| formula | space group | method | result |
|---|---|---|---|
| LaCoGe3 | I4mm | r2SCAN+rVV10 | spin moment per Co atom 0.00 Bohr magnetons |
| AgBr₆Cs₂Tl | Fm3̄m | RPBE | E_f -1.01 eV per atom |